Simulation summary

Te0.973O0.027 (P3121, no. 152), randomly mixed alloy by HSE → calculated electronic band gap 0.6 eV
monoclinic Fe2(OH)3Cl (ferrous hydroxychloride) (C2/m, no. 12), (11-1) face, Cl-terminated, with OH beneath, from the bulk band edges by r²SCAN+U → electron affinity (EA) 2.5 eV
dolomite calcium magnesium carbonate (R-3, no. 148), substitutional La impurity at the Ca site, growth conditions giving the lowest defect formation energy by r²SCAN with HSE06 band edges → defect formation energy of the +1 charge state for E_F at the valence band edge -2.90 eV, defect formation energy of the 0 charge state for E_F at the valence band edge 2.66 eV, defect formation energy of the -1 charge state for E_F at the valence band edge 8.27 eV
orthorhombic Ba2Sn(100) (Pnma, no. 62), Ba-terminated, with Ba beneath by r²SCAN → surface formation energy 0.6 J m⁻²
cubic perovskite calcium titanate(210), terminated by a half layer of CaO, with TiO2 beneath, from the bulk band edges by r²SCAN → ionization potential (IP) 6.2 eV
orthorhombic BaNb2O4 (Pbcm, no. 57), substitutional C impurity at the O site, 4d site at (0.48, 0.65, 0.25), at the chemical potential limit giving the lowest defect formation energy by r²SCAN with HSE06 band edges (remark: further charges may be stable) → ΔH_f (E_F = E_VBM + E_g/2) 2.43 eV
norsethite barium magnesium carbonate(10-14) (R-3m, no. 166), O-terminated, with 2 O beneath, from the bulk band edges by HSE → ionization potential (IP) 7.1 eV
monoclinic AsBe2Ge2P3(001) (C2, no. 5), terminated by a half layer of As, with Be beneath, from the bulk band edges by r²SCAN → ionization potential (IP) 4.8 eV